Simulation summary

Calculations on Zn2AsI (space group P3m1) with HSE06@PBE yield a calculated bandgap of 1.18 eV.
Calculations on the tetragonal intermetallic Fe2CoNi(110) surface (space group P4/mmm) (8.1 Å thin film) with PBEsol yield a surface energy σ of 2.24 J/m^2.
With PBE, we obtain for the (110) surface of TaNb3 (space group Fm-3m) (11.7 Å film) a DOS within ~0.2 eV of E_F of 1.449 states/eV per atom.
Calculations on a neutral tantalum-on-selenium antisite defect in hexagonal TaMoS2Se2 (space group P-6m2) (24-atom supercell, -3% in-plane biaxial strain, (0001)-oriented in the ordered crystal's frame) with PBE+D3(BJ) yield a DOS within ~0.4 eV of E_F of 0.308 states/eV per atom.
With LDA, we obtain for an isolated sheet of rhombohedral GeBi2Te4 (space group R-3m) (1 monolayer) a cleavage energy of 0.36 J/m^2.
With PBE0@PBE, we obtain for the (001) surface of SnGeO4 (space group P-421m) (18.3 Å film) an ionization potential of 7.61 eV.
Calculations on Sb4Se3S3 (space group Pmn21) with PBE+D3(BJ) yield a mean atomic volume of 25.0 A^3/atom.
Calculations on monoclinic Hf2Sn2S5Se3 (space group Pm) with r2SCAN+D3(BJ) yield an average distance d_avg from Hf to the 6 nearest atoms of 2.595 Å.
With PBEsol, we obtain for ω-hafnium (remark: doubtful) a lattice parameter a of 4.909 Å and a mean nearest-neighbor separation of 2.910 Å.
With MACE-MPA-0 (machine-learned potential), we obtain for rhombohedral ordered Hg0.5Zn0.5Te (space group R3m) a ΔE_f of -0.32 eV per atom.
Calculations on the famatinite-type Cu3SbSe4(100) surface (14.3 Å thin film) with r2SCAN (remark: doubtful: it includes the strain energy of another functional's geometry) yield a surface energy σ of 0.61 J/m^2.
With PBEsol, we obtain for the neutral sulfur vacancy (next to 2 Nb and 1 W) in a sheet of niobium tungsten sulfide NbW2S6 (27-site supercell) a DOS within ~0.4 eV of E_F of 0.420 states/eV per atom.
With SevenNet-l3i5+D3(BJ) (machine-learned potential), we obtain for monoclinic palladium cadmium oxide PdCdO3 (space group Cc) a G_VRH of 17.14 GPa, an isotropic Young's modulus in the Voigt–Reuss–Hill (VRH) scheme of 48.40 GPa, an isotropic Poisson ratio (VRH) of 0.412, an isotropic aggregate V_P of 4.192 km s⁻¹, a polycrystalline shear wave velocity of 1.621 km s⁻¹ and a Debye temperature from elastic constants of 229.3 K.
Calculations on monoclinic Ga3AsP2O12 (space group C2) with SCAN (remark: doubtful: it includes the strain energy of another functional's geometry) yield an alloy formation enthalpy from the P3121 parent compounds GaPO4 and GaAsO4 of 1.616 meV atom⁻¹.
With PBEsol, we obtain for ruthenium replacing cobalt in trigonal intermetallic CoPtCu (space group P3m1) (25% Ru substitution) a DOS within ~0.4 eV of E_F of 1.026 states/eV per atom, a spin polarisation near the Fermi level of -36.71 %, a M_tot per cell of 7.014 μB and a maximum spin magnetic moment on a single atom of 1.750 μB.
With PBEsol, we obtain for the L10 FeNi(110) surface (5.2 Å thin film) a magnetic moment of 1.74 μ_B/atom.
With r2SCAN, we obtain for rhombohedral cobalt nickel silicide CoNiSi4 (space group R-3m) a DOS within ~0.4 eV of E_F of 0.174 states/eV per atom.
With r2SCAN+D3(BJ)-ATM, we obtain for the neutral nitrogen vacancy (next to 2 Nb and 4 Ti) in triclinic TiNbCN (space group P-1) (32-site supercell) a DOS within ~0.4 eV of E_F of 0.356 states/eV per atom.
With PBEsol, we obtain for the (001) surface of rutile VO2 (space group P42/mnm) (7.0 Å film) a workfunction of 4.71 eV. As measured, VO2 (P21/c) has a work function of 4.81 eV.
With r2SCAN, we obtain for a neutral Cu-on-Al antisite in Ru2CoCuAl8 (space group P4/mmm) (24-atom cell, from the pure elements) an E_f of 0.70 eV.
With r2SCAN, we obtain for a (100) thin film of RuCoGeSi (approximately 14 Å thick, indexed in the ordered unit cell, with Pd on the outermost Ge sites) a calculated bandgap of 0.00 eV.
Calculations on the monoclinic ordered CoGe0.5Si0.5(100) surface (space group P2_1) (8.9 Å thin film) with optB88-vdW yield a workfunction of 4.73 eV.
With HSE06@PBE, we obtain for an isolated sheet of monoclinic silver gallium bromide AgGaBr4 (space group C2/m) (2L) an ionization potential of 6.99 eV.
Calculations on the (0001) surface of α-quartz SiO2 (space group P3221) (7.3 Å film) with HSE06@PBE yield an electron affinity χ of 4.34 eV. In the lab, SiO2 (phase not stated) shows an electron affinity of 0.9 eV.
Calculations on the (100) surface of WTiO4 (space group I-4m2) (7.7 Å film) with PBEsol yield a workfunction of 3.82 eV.
With PBEsol, we obtain for the orthorhombic tantalum tungsten oxide TaWO4(100) surface (space group Cmmm) (10.5 Å thin film) a workfunction of 4.32 eV.
With B3LYP, we obtain for the neutral oxygen vacancy (site 1 of 3) in monoclinic GeTi3O8 (space group C2/m) (48-site supercell) a calculated largest energy gap near the Fermi level of 2.390 eV and a calculated energy separation between the highest filled and lowest empty states of 2.390 eV.
Calculations on the monoclinic MoGeSi(110) surface (space group C2/m) (12.0 Å thin film) with r2SCAN yield a calculated bandgap of 0.00 eV.
Calculations on gallium replacing tin in kesterite CZTS (substituted fraction x = 1/4) with r2SCAN yield a lattice parameter a of 5.370 Å, a cell length c of 10.80 Å, a mean distance between the dopant and its 4 nearest neighbours of 2.303 Å and a change in average atomic volume of -1.755 %.
Calculations on trigonal ordered GaAs0.5Sb0.5 (space group P3m1) with LDA yield a mean atomic volume of 25.2 A^3/atom.
Calculations on Cd substituting for Cu in LiYCu4 (space group F-43m) (1 in 16) with PBEsol yield a lattice parameter a of 7.122 Å, a mean distance between the dopant and its 6 nearest neighbours of 2.604 Å and a change in average atomic volume of 3.138 %.
Calculations on the (001) face of cubic sodium thioantimonate (Na3SbS4) (space group I-43m) (14.2 Å thin film) with HSE06@PBE yield a calculated smallest valence-to-conduction band gap at the same k-point of 3.140 eV.